NiLuP in P6_3/mmc, No. 194, r2SCAN-relaxed structure
functional: PBEsol + Boltzmann transport with a constant mean free path
remark: the same calculation in r2SCAN missed its lab check
apparent carrier density from the size of the mean Hall coefficient at 295 K: 4.96 ×10²² cm⁻³
Hall mobility at 295 K per nm of mean free path: 0.778 cm²/(V s)

AlNi (401) surface in Pm-3m, No. 221, miscut from aluminum-terminated (100), not reconstructed, second most favorable edge in PBEsol at the middle of the chemical potential range, most undercoordinated atom Al with 6 neighbors, 0.5 Al atoms per period above the bulk-plus-terrace count
functional: RPBE on rescaled PBEsol geometries
remark: not checked against measurements; may include a rearrangement that the flat terrace's cell can't make
surface energy (chemical potentials midway between the pure elements' limits): 2.03 J/m2

hexagonal GaN, N antisite on the Ga site, +1 charge state, S = 1/2, near-C3v symmetry
functional: r2SCAN on HSE06 geometries
net spin on all the Ga atoms: 0.08 electrons
net spin on all the N atoms: 0.92 electrons

amorphous InGaZnO4 of low density (5.53 g/cm³), O atom (bonded to 2 In and 2 Ga; 3.94 Å from the defect) at an O vacancy holding one H (charge -1; as H on metal; the missing O was bonded to 1 In and 2 Zn; nearest metals Zn at 1.2 Å, In at 1.9 Å, Zn at 2.1 Å, Ga at 3.1 Å and Zn at 3.7 Å)
functional: DFT (r2SCAN)
remark: such values missed their lab check; a learned potential made the glass; metals trap two of the electrons, and in HSE06 such forms are almost never as stable as charge +1; includes a lasting rearrangement of the glass
quadrupole coupling C_Q of ¹⁷O: -2.43 MHz
field-gradient asymmetry η: 0.81

reaction 2 PtF6(g) + SiH2I2(g) → Pt2Si(s) + 6 F2(g) + H2(g) + I2(g)
functional: ωB97M(2) with measured sublimation enthalpies and rev-vdW-DF2's formation energy of the solid
remark: the same calculation in ωB97M-V missed its lab check
reaction enthalpy at 298 K: 11.51 eV

wurtzite AlN in P63mc, interstitial C, charge -2, no free-carrier scattering, averaged over directions
functional: r2SCAN + T-matrix and Boltzmann transport
remark: this method missed its lab check on dopants that give free carriers; the defect's scattering is probably a little low
threshold defect concentration (lowering the lattice thermal conductivity at 300 K by 10%): 4.6e+18 cm⁻³
threshold defect concentration (lowering the lattice thermal conductivity at 300 K by 50%): 6.2e+19 cm⁻³

CoCp(CO)2 adsorbed on amorphous HfO2 with 6.7 OH per nm², 0.84 intact molecules per nm²
functional: ωB97M-V//r2SCAN+rVV10
remark: not checked against measurements; one small patch, and a learned potential made the glass
adsorption energy (negative if bound): -1.01 eV

GaCl3 adsorbed on Si0.5Ge0.5(100)-(2×1), with one H on each dimer atom, coverage 0.82 per nm², intact
functional: r2SCAN+rVV10
remark: one random arrangement of the alloy; at best metastable, as a reacted form is lower in r2SCAN+rVV10
net Bader charge on the adsorbate: -0.17 e
vacuum level shift on adsorption: 0.72 eV